First-principles data

PBEsol on r2SCAN+rVV10 geometries run on unsupported (101) nanosheet comprising 8 cationic layers of m-HfO2 (P21/c), after adsorption of 3 H2O per 41 Å² on each of the two surfaces (remark: the same calculation in r2SCAN+rVV10 missed its lab check) finished: surface energy (mean of both faces, relative to the crystal and free H2O at 0 K) = -0.04 J/m², energy change from the bare film (per H2O taken up, negative if favorable) = -1.533 eV
r2SCAN on r2SCAN+rVV10 geometries run on T-phase (P42/nmc) Hf0.5Zr0.5O2 (101) film with 5 layers of metal ions and vacuum on both sides, indexing cell: 3.6 × 3.6 × 5.2 Å, cation order: alternating Hf/Zr planes, adsorbates: none (remark: not checked against measurements; it may have no barrier to the lower form; only metastable) finished: surface energy (mean of both faces) = 1.28 J/m², energy relative to the bulk monoclinic (P21/c) phase = 473.2 meV per cation, magnitude of the difference between its faces' vacuum levels = 0.02 eV